Calculated properties

compound & case & theory & remark & result \\
\hline
N$_2$H$_4$* dissociation to 2 NH$_2$* on the Mo(110) surface covered with 3.6 PF$_3$ per nm² & 1.12 nm² surface supercell & harmonic transition-state theory on optB88-vdW//rev-vdW-DF2 & the same calculation in rev-vdW-DF2 missed its lab check on clean surfaces' barriers & log10 of the forward rate constant in s⁻¹ (200 °C) 10.7; log10 of the forward rate constant in s⁻¹ (300 °C) 11.2; log10 of the forward rate constant in s⁻¹ (400 °C) 11.5; log10 of the backward rate constant in s⁻¹ (300 °C, per site at unit coverages) -10.8 \\
the reaction Rh(C2H4)2(acac)* + O* → Rh(CH3C(O)CHC(CH2)O)(C2H4)2* + OH* on Rh(111) precovered with 7.6 O per nm² & 1.57 nm² cell, acac: acetylacetonate & harmonic transition-state theory on r2SCAN+rVV10//rev-vdW-DF2 & the same calculation in rev-vdW-DF2 missed its lab check on clean surfaces' barriers; the layer has a lower arrangement that the search missed; the layer rearranges into a higher form than its reference, and a lower one may exist; the search may have missed a lower arrangement of the layer; the slab's lower magnetic state isn't used; may be too fast, as any rise to the separated fragments isn't counted & log10 of the forward rate constant in s⁻¹ (200 °C, per site at unit coverages) 3.9; log10 of the forward rate constant in s⁻¹ (300 °C, per site at unit coverages) 5.2; log10 of the forward rate constant in s⁻¹ (400 °C, per site at unit coverages) 6.1 \\
elementary step SiH$_3$OC(CH$_3$)(CHC(CH$_3$)(O))(ads) → acac(ads) + SiH$_3$(ads) on the Ir(100) surface & acac: acetylacetonate & harmonic transition-state theory on optB88-vdW//rev-vdW-DF2 & the same calculation in rev-vdW-DF2 missed its lab check on barriers; a lower, chelated state may have been missed; the path may rise further; it probably has a faster way to split; only an estimate, as no saddle converged; a reactant or product has no intact minimum; further bonds break past the saddle & log10 of the forward rate constant in s⁻¹ (200 °C) 11.1; log10 of the forward rate constant in s⁻¹ (300 °C) 11.3; log10 of the forward rate constant in s⁻¹ (400 °C) 11.4 \\
reaction Ru(CH2CHCHCH2)(PhEt)* → Ru(CH2CHCCH2)(PhEt)* + H* on Ru(10-15) precovered with 5.9 O per nm² & 1.69 nm² cell, PhEt: ethylbenzene & harmonic transition-state theory on optB88-vdW//rev-vdW-DF2 & the same calculation in rev-vdW-DF2 missed its lab check on clean surfaces' barriers; the layer rearranges into a higher form than its reference, and a lower one may exist; the search may have missed a lower arrangement of the layer; may be too fast, as any rise to the separated fragments isn't counted & log10 of the forward rate constant in s⁻¹ (200 °C) 4.9; log10 of the forward rate constant in s⁻¹ (300 °C) 6.3; log10 of the forward rate constant in s⁻¹ (400 °C) 7.3; log10 of the reaction probability per collision from the gas (300 °C, if the layer doesn't block it) 0.0 \\